Calculated properties

1. Y4Au2Zn [R-3m], 197Au Mössbauer spectrum: r²SCAN Au quadrupole splitting -0.06 mm/s, gold electric field gradient (V_zz) -0.54 ×10²¹ V/m², asymmetry parameter of the electric field gradient at Au 0.00
2. Ir2Ba3H12 [P-3m1], Mössbauer hyperfine parameters of 193Ir: r²SCAN Ir quadrupole splitting -0.16 mm/s, iridium electric field gradient (V_zz) -1.01 ×10²¹ V/m², asymmetry parameter of the electric field gradient at Ir 0.00
3. IrPaCsO6 [Imma], Mössbauer hyperfine parameters of 193Ir: r²SCAN Ir quadrupole splitting 1.85 mm/s, iridium electric field gradient (V_zz) 11.9 ×10²¹ V/m², asymmetry parameter of the electric field gradient at Ir 0.20
4. IrCoMg2As2 [Ibam], Mössbauer hyperfine parameters of 193Ir: r²SCAN Ir quadrupole splitting 0.05 mm/s, iridium electric field gradient (V_zz) 0.30 ×10²¹ V/m², asymmetry parameter of the electric field gradient at Ir 0.98
5. AuPt2V [P4/mmm], Mössbauer hyperfine parameters of 197Au: r²SCAN Au quadrupole splitting 0.77 mm/s, gold electric field gradient (V_zz) 7.27 ×10²¹ V/m²
6. BaAuIn2Ga [I4mm], 197Au Mössbauer spectrum: r²SCAN Au quadrupole splitting -0.95 mm/s, gold electric field gradient (V_zz) -8.95 ×10²¹ V/m², asymmetry parameter of the electric field gradient at Au 0.00
7. CeAuGe [P63mc], 197Au Mössbauer spectrum: r²SCAN Au quadrupole splitting 4.25 mm/s, gold electric field gradient (V_zz) 40.1 ×10²¹ V/m², asymmetry parameter of the electric field gradient at Au 0.00
8. IrSrO4 [Pbcm], Mössbauer hyperfine parameters of 193Ir: r²SCAN Ir quadrupole splitting -8.09 mm/s, iridium electric field gradient (V_zz) -52.2 ×10²¹ V/m², asymmetry parameter of the electric field gradient at Ir 0.19
9. AuBiF8 [P21/m], Mössbauer hyperfine parameters of 197Au: r2SCAN+rVV10 Au quadrupole splitting 0.48 mm/s, gold electric field gradient (V_zz) 4.19 ×10²¹ V/m², asymmetry parameter of the electric field gradient at Au 0.66
10. AuZn2Te3 [Cc], Mössbauer hyperfine parameters of 197Au: r2SCAN+rVV10 Au quadrupole splitting 1.00 mm/s, gold electric field gradient (V_zz) 9.35 ×10²¹ V/m², asymmetry parameter of the electric field gradient at Au 0.22
11. IrMn3Nb2 [P63/mmc], Mössbauer hyperfine parameters of 193Ir: r²SCAN Ir quadrupole splitting -1.02 mm/s, iridium electric field gradient (V_zz) -6.62 ×10²¹ V/m², asymmetry parameter of the electric field gradient at Ir 0.07
12. AuYCaTe2Se [Cmcm], Mössbauer hyperfine parameters of 197Au: r2SCAN+rVV10 Au quadrupole splitting -0.76 mm/s, gold electric field gradient (V_zz) -6.36 ×10²¹ V/m², asymmetry parameter of the electric field gradient at Au 0.88
13. AuPtPdHf [I-4m2], Mössbauer hyperfine parameters of 197Au: r²SCAN Au quadrupole splitting -2.06 mm/s, gold electric field gradient (V_zz) -19.4 ×10²¹ V/m², asymmetry parameter of the electric field gradient at Au 0.00
14. KAuN12 [C2/c], Mössbauer hyperfine parameters of 197Au: r²SCAN Au quadrupole splitting 1.97 mm/s, gold electric field gradient (V_zz) 18.5 ×10²¹ V/m², asymmetry parameter of the electric field gradient at Au 0.05
15. IrFeSc [Imma], Mössbauer hyperfine parameters of 193Ir: r²SCAN Ir quadrupole splitting -4.21 mm/s, iridium electric field gradient (V_zz) -26.8 ×10²¹ V/m², asymmetry parameter of the electric field gradient at Ir 0.34
16. ZnIr2Ba [R-3m], Mössbauer hyperfine parameters of 193Ir: r²SCAN Ir quadrupole splitting 2.41 mm/s, iridium electric field gradient (V_zz) 15.6 ×10²¹ V/m², asymmetry parameter of the electric field gradient at Ir 0.00
17. Al3AuPdNiHf3 [P-6], Mössbauer hyperfine parameters of 197Au: r²SCAN Au quadrupole splitting 1.57 mm/s, gold electric field gradient (V_zz) 14.8 ×10²¹ V/m², asymmetry parameter of the electric field gradient at Au 0.00
18. In9Au2Ca3 [Immm], Mössbauer hyperfine parameters of 197Au: r²SCAN Au quadrupole splitting -0.47 mm/s, gold electric field gradient (V_zz) -4.24 ×10²¹ V/m², asymmetry parameter of the electric field gradient at Au 0.59
19. Zn4Au2Rh [I4/mmm], Mössbauer hyperfine parameters of 197Au: r²SCAN Au quadrupole splitting -0.82 mm/s, gold electric field gradient (V_zz) -7.76 ×10²¹ V/m², asymmetry parameter of the electric field gradient at Au 0.00
20. Al3Cu2IrZr2Hf [Amm2], Mössbauer hyperfine parameters of 193Ir: r²SCAN Ir quadrupole splitting -2.11 mm/s, iridium electric field gradient (V_zz) -13.7 ×10²¹ V/m², asymmetry parameter of the electric field gradient at Ir 0.07
21. Ir2Ba3O7 [I4/mmm], Mössbauer hyperfine parameters of 193Ir: r²SCAN Ir quadrupole splitting -1.20 mm/s, iridium electric field gradient (V_zz) -7.78 ×10²¹ V/m², asymmetry parameter of the electric field gradient at Ir 0.00
22. AuLa4Te3 [Cmmm], Mössbauer hyperfine parameters of 197Au: r2SCAN+rVV10 Au quadrupole splitting -2.69 mm/s, gold electric field gradient (V_zz) -22.6 ×10²¹ V/m², asymmetry parameter of the electric field gradient at Au 0.88
23. ZrAu2Ge [P4/mmm], Mössbauer hyperfine parameters of 197Au: r²SCAN Au quadrupole splitting -1.06 mm/s, gold electric field gradient (V_zz) -9.94 ×10²¹ V/m², asymmetry parameter of the electric field gradient at Au 0.16
24. LaYIr4 [F-43m], 193Ir Mössbauer spectrum: r²SCAN Ir quadrupole splitting -3.62 mm/s, iridium electric field gradient (V_zz) -23.4 ×10²¹ V/m², asymmetry parameter of the electric field gradient at Ir 0.00
25. Sn4IrRhMg2 [Amm2], Mössbauer hyperfine parameters of 193Ir: r²SCAN Ir quadrupole splitting -0.59 mm/s, iridium electric field gradient (V_zz) -3.80 ×10²¹ V/m², asymmetry parameter of the electric field gradient at Ir 0.10
26. AuVNb2N [P4/mmm], Mössbauer hyperfine parameters of 197Au: r²SCAN Au quadrupole splitting -0.96 mm/s, gold electric field gradient (V_zz) -9.05 ×10²¹ V/m², asymmetry parameter of the electric field gradient at Au 0.00
27. ZnAu2MgSr2 [Ibam], Mössbauer hyperfine parameters of 197Au: r²SCAN Au quadrupole splitting 0.67 mm/s, gold electric field gradient (V_zz) 6.24 ×10²¹ V/m², asymmetry parameter of the electric field gradient at Au 0.34
28. IrRh4Mg [C2/m], Mössbauer hyperfine parameters of 193Ir: r²SCAN Ir quadrupole splitting -0.62 mm/s, iridium electric field gradient (V_zz) -3.86 ×10²¹ V/m², asymmetry parameter of the electric field gradient at Ir 0.54
29. Ir3NaB2 [P6/mmm], Mössbauer hyperfine parameters of 193Ir: r²SCAN Ir quadrupole splitting 2.53 mm/s, iridium electric field gradient (V_zz) 16.3 ×10²¹ V/m², asymmetry parameter of the electric field gradient at Ir 0.25
30. Au2Cu3Pd3 [Pmmm], Mössbauer hyperfine parameters of 197Au: r²SCAN Au quadrupole splitting 0.85 mm/s, gold electric field gradient (V_zz) 7.28 ×10²¹ V/m², asymmetry parameter of the electric field gradient at Au 0.81
31. IrCo2Hf [P4/mmm], Mössbauer hyperfine parameters of 193Ir: r²SCAN Ir quadrupole splitting -3.82 mm/s, iridium electric field gradient (V_zz) -24.7 ×10²¹ V/m², asymmetry parameter of the electric field gradient at Ir 0.00
32. IrMgKCl6 [P-31c], Mössbauer hyperfine parameters of 193Ir: r2SCAN+rVV10 Ir quadrupole splitting 0.15 mm/s, iridium electric field gradient (V_zz) 0.99 ×10²¹ V/m², asymmetry parameter of the electric field gradient at Ir 0.00